DFT results

ωB97M-V with measured sublimation enthalpies run on reaction 1/3 Al(CH3)3(g) + CoCl2(g) → Co(s) + 1/3 AlCl3(g) + CH3Cl(g) (remark: this method missed its lab check) finished: reaction enthalpy at 298 K = -1.68 eV
r2SCAN run on Ta4N5 (I4/m), B trapped at a vacancy of Ta, B coordination: 3 N, incl. E_f(V_Ta) vs. elemental Ta, B source: B2H6, H2 released (remark: not checked against measurements) finished: solution energy (without zero-point energy) = 2.90 eV, solution energy (with zero-point energy) = 2.59 eV
HSE06 run on cubic Y2O3 (Ia-3), Hf–O complex (Hf_Y–O_i), charge 0, spin 1/2, on the Y site with 6 O at a mean 2.28 Å, about C1 symmetry, nucleus: O with 1 Hf at 2.11 Å, 1 O at 2.16 Å and 3 Y at 2.29 to 2.52 Å, part of the defect and with the most spin (remark: this charge is never the stable one) finished: net p spin on the atom (in its PAW sphere) = 0.506 electrons
r2SCAN run on wurtzite AlN (P63mc), Hf–Y complex (Hf_Al–Y_Al), charge state +1 (remark: such values missed their lab check) finished: initial-state N 1s binding-energy shift from the perfect crystal (one atom 4.2 Å from the defect's centre) = 1.11 eV
r²SCAN+rVV10 run on Y-doped 180° (010) domain wall (Y on the Hf site) in the polar orthorhombic Pca2_1 phase of HfO2, with the tetragonal pattern reversed and the polar layers in register, which is locally Pbca, at -2% biaxial strain across the polar axis, charge -1, defect at (0, 0, 0) of the non-polar parent's cell, one defect per 52 Å² of wall, wall moving with oxygen crossing the cation plane (remark: not checked against measurements) finished: barrier for the same area of wall without the defect = 0.739 eV
PBEsol on r²SCAN geometries run on interstitial Al atom in sp²-bonded a-BN, charge +3, Fermi level at the gap centre, ⟨lowest-energy site⟩ averaged over the simulation cells (remark: not checked against measurements; the glass is a bond-switching model; the glass settled further in some cells; charge or spin leaves the guest in some cells; an electronic state is unsure; this method may prefer other sites) finished: solution energy (against bulk Al) = 1.25 eV, solution energy (against a free Al atom) = -2.56 eV
r2SCAN run on TaAs (I41md), free-standing 0.59 nm thick (001) film, 4-atomic-layer asymmetric slab, ordered F adsorption on the Ta-terminated top side at 8.4 × 10¹⁴ atoms/cm², 300 K, conduction along the high-conductance in-plane <100> axis (remark: not checked against measurements) finished: ballistic conductance per width (Fermi level shifted by -0.2 eV) = 3.83 G₀/nm, ballistic conductance per width (Fermi level shifted by -0.1 eV) = 4.26 G₀/nm, ballistic conductance per width (Fermi level shifted by +0.1 eV) = 5.16 G₀/nm, ballistic conductance per width (Fermi level shifted by +0.2 eV) = 4.87 G₀/nm
RPBE//rev-vdW-DF2 run on reaction AlH(iPr-amd)* → Al(iPr-amd)* + H* on Al-terminated Ni2Al3(10-11), iPr-amd: N,N'-diisopropylacetamidinate (remark: this method puts whole depositions too far uphill) finished: reaction energy (each species adsorbed separately) = 0.30 eV